DFT results

Crystal	Space group	Method	Calculated VBM–CBM gap [eV]
Rb2CuTaS4	Fddd, orthorhombic	hybrid DFT (HSE06)	3.41